Computed values

At the LDA level, the (0 1 0) face of Cl1 H1 O1 Rb2 (space group P21/m, No. 11) (t_film = 4.4 Å) shows a computed direct band gap of 3.575 eV.
According to r2SCAN, Ag1 Ge3 Rh2 Sc3 (space group Amm2, No. 38) has a density of states within about 0.4 eV of the Fermi energy of 0.483 states/eV per atom.
At the SevenNet-l3i5 (machine-learned potential) level, C1 In1 Zr3 (space group Pm-3m, No. 221) shows a heat of formation of -0.6 eV per atom.
At the HSE06+D3(BJ) level, Te_S (site 2 of 8) in Mo1 S8 Sn2 V1 (space group P3m1, No. 156) (1-in-32 replacement) shows a density of states within about 0.4 eV of the Fermi energy of 0.097 states/eV per atom, a total spin moment per cell of 4.091 Bohr magnetons and a highest spin moment of any atom of 1.258 Bohr magnetons.
According to r2SCAN+rVV10, Mg2 O8 P2 Sr1 (space group P-3, No. 147) has a computed band gap of 5.4 eV.
According to r2SCAN, the (0 1 0) face of Nb1 O4 V1 (space group Pbcn, No. 60) (t_film = 11.5 Å) has a net spin moment of 0.3 Bohr magnetons per atom.
According to r2SCAN, P_S in Ag1 Cu1 Ge1 Hg1 S4 (space group I-4, No. 82) (1-in-16 replacement) has a computed largest eigenvalue gap in the neighborhood of the Fermi level of 0.204 eV and a computed energy gap between occupied and unoccupied states of 0.000 eV.
At the HSE06 level, the (0 1 0) face of Cr2 V3 W3 (space group Immm, No. 71) (t_film = 6.4 Å) shows a computed band gap of 0.0 eV.
At the r2SCAN+rVV10 level, Ir4 Ni1 W5 (space group P4/mmm, No. 123) shows a cell volume per atom of 14 Å³/atom.
According to PBEsol, the (0 0 1) face of F6 Ga1 Y1 (space group Fm-3m, No. 225) (t_film = 4.1 Å) has an EA of 3.7 eV.
At the PBEsol level, WMoCrC3 (space group P3m1) shows a density of states within about 0.4 eV of the Fermi energy of 0.254 states/eV per atom.
According to PBEsol, Ba2 Mg1 Si4 Zn3 (space group P-4m2, No. 115) has a heat of formation of -0.3 eV per atom.